DFT results

With GGA-PBEsol, we obtain for TaAu3Se4 [P-42m, No. 111] a cell volume per atom of 23.4 Å³ per atom.

With PET-OMat-S (machine-learned potential), we obtain for In4P2NSb [Pmm2, No. 25] a B0 of 56 GPa.

With HLE17, we obtain for HfAg2SO6 [Fm-3m, No. 225] (2.5 GPa) a harmonic mean of the directional hole effective masses of 2.312 m_0.

Calculations on In3Ga5N5As3 [Pm, No. 6] with GGA-PBEsol yield a N(E) within ~0.4 eV of EF of 0.200 states/eV per atom.

With GGA-PBEsol, we obtain for Pt4Ni3Fe [I4/mmm, No. 139] a magnetic moment per atom of 0.83 μB/atom.

Calculations on OI2 [I41/amd] (at 0.5 GPa) with rev-vdW-DF2 yield a cell volume per atom of 25.4 Å³ per atom.

Calculations on TaLaMg2O6 [R-3, No. 148] with SevenNet-l3i5 (machine-learned potential) yield a B0 of 140 GPa.

With mBJ, we obtain for W2PbBa3O6F8 [P1, No. 1] (keeping the Ba3CaW2O6F8 lattice) (remark: doubtful) an average electron effective mass of 2.38 m_0.

With AM05, we obtain for AlAg7 [Fmmm, No. 69] (remark: doubtful: it includes the strain energy of another functional's geometry) an enthalpy of formation of -0.04 eV atom⁻¹.

Calculations on In4V2Ca [I4/mmm, No. 139] (keeping the CaTi2In4 lattice) with DFT-LDA yield a N(E) within ~0.2 eV of EF of 0.930 states/eV per atom, a spin polarisation near the Fermi level of -5.43 % and a max. atomic spin moment ms of 0.340 μB.

With SCAN, we obtain for WSn3S4Se4 [R3m] a N(E) within ~0.4 eV of EF of 0.396 states/eV per atom.

Calculations on diiron carbide [I4/mcm, No. 140] (8 GPa) with GGA-PBEsol yield a magnetic moment per atom of 1.00 μB/atom. Experiment gives Fe2C (χ, C2/c) at ambient pressure a saturation moment per atom of 1.17 μB.